rhombohedral AlO3Y (R-3)
functional: PBEsol
lattice parameter a: 5.206 angstrom
lattice parameter c: 14.30 angstrom
ρ: 4.863 g cm⁻³
mean nearest-neighbour distance: 1.967 angstrom
minimum distance from O to its nearest neighbors: 1.916 angstrom
d_max from O to its first coordination shell: 2.167 angstrom
experiment: AlO3Y (Pnma): density = 5.37 g/cm³ (298 K, Ce-activated)

NbMn2 (P63/mmc), no spin
functional: PBE
lattice parameter a: 4.810 angstrom
lattice parameter c: 7.874 angstrom
ρ: 8.539 g cm⁻³
mean nearest-neighbour distance: 2.508 angstrom
experiment: NbMn2 (C14, P63/mmc): a = 4.89, c = 8 Å (powder, second phase present, XRD Rietveld)

L1₂-ordered AgPt3
functional: PBEsol
lattice parameter a: 3.937 angstrom
ρ: 18.85 g cm⁻³
mean nearest-neighbour distance: 2.784 angstrom
experiment: a = 3.9 Å (AuCu3 I type (L1_2))

orthorhombic FeNi2Pt (Pmmm)
functional: PBEsol
lattice parameter a: 2.600 angstrom
lattice constant b: 3.517 angstrom
lattice parameter c: 5.219 angstrom
ρ: 12.82 g cm⁻³
mean nearest-neighbour distance: 2.496 angstrom
minimum distance from Ni to its nearest neighbors: 2.445 angstrom

trigonal Ag3FeMn2O6 (P-3m1)
functional: PBE+U
lattice parameter a: 3.107 angstrom
lattice parameter c: 18.68 angstrom

trigonal Mo2S2SeTe (P3m1), uniaxially strained by -2% along [11-20]
functional: PBE+D3(BJ)
lattice parameter a: 3.252 angstrom
lattice parameter c: 12.65 angstrom
ρ: 6.712 g cm⁻³
mean nearest-neighbour distance: 2.489 angstrom
minimum distance from S to its nearest neighbors: 2.413 angstrom
d_max from S to its first coordination shell: 2.432 angstrom

cubic CoDy3Hg2 (Fd-3m)
functional: PBE
lattice parameter a: 13.12 angstrom

β-MnO2 (P42/mnm)
functional: PBEsol
lattice parameter a: 4.389 angstrom
lattice parameter c: 2.846 angstrom
ρ: 5.267 g cm⁻³
mean nearest-neighbour distance: 1.874 angstrom
experiment: a = 4.388, c = 2.865 Å (pyrolusite, 298 K, X-ray diffraction), density = 5.026 g/cm³ (rutile)